AcNiO2 (P4/mmm, no. 123), along: 0 0 1 | r2SCAN | c-axis ideal tensile strength σ_ideal 36.7 GPa | critical tensile strain εc at peak stress 26 %